Computed values

AlNb₂CN₂ (I4mm) by SevenNet-l3i5 (machine-learned potential) → average volume per atom 10.5 Å^3/atom